DFT results

Q: What does GGA-PBE give for Zn3Si2GeN6 [P31m]?
A: The a-axis length is 5.403 Å, the cell length c is 5.296 Å, the volumetric mass density is 5.072 g/cc, the mean distance to the closest neighbouring atom is 1.812 Å and the smallest interatomic separation is 1.664 Å.

Q: What does GGA-PBEsol give for a niobium dopant on a titanium site (Nb$_{\mathrm{Ti}}$) in cubic ordered BaZr$_{0.5}$Ti$_{0.5}$O$_3$ [Fm$\bar{3}$m] (1 of 4 replaced)?
A: The a-axis length is 8.172 Å, the average distance from the impurity site to the 6 nearest atoms is 1.991 Å and the relative change in mean atomic volume is 1.120 %.